Simulation summary

With MACE-MPA-0 (machine-learned potential), we obtain for the zinc tungsten fluoride ZnWF6 (space group P312) (remark: without LO-TO splitting) a highest zone-center phonon of 597 cm⁻¹. Calculations on CdGeTeO6 (space group P312) with HSE06 (remark: without LO-TO splitting) yield a highest zone-center phonon of 738 cm⁻¹. With PBEsol, we obtain for Mg3Zn2S3Se2 (space group R3m) (remark: without LO-TO splitting) a highest zone-center phonon of 381 cm⁻¹. With MACE-MPA-0 (machine-learned potential), we obtain for the hafnium scandium titanium arsenide Hf3ScTi4As4 (space group I4mm) (in the Hf3ScTi4P4 lattice) (remark: without LO-TO splitting) a highest zone-center phonon of 349 cm⁻¹. With PBEsol, we obtain for Na2ThP2 (space group P-3m1) (+3% uniaxial strain along [0001]) (remark: without LO-TO splitting) a highest zone-center phonon of 259 cm⁻¹. Calculations on the molybdenum silicide MoSi (space group Pm-3m) with PET-MAD-S 1.6 (machine-learned potential) (remark: without LO-TO splitting) yield a highest zone-center phonon of 304 cm⁻¹. Calculations on B2 NiMn (+1.5% [001] uniaxial strain) with HSE06 (remark: without LO-TO splitting) yield a highest zone-center phonon of 254 cm⁻¹. With r2SCAN, we obtain for the magnesium hafnium oxide MgHfO3 (space group R-3) (remark: without LO-TO splitting) a highest zone-center phonon of 675 cm⁻¹.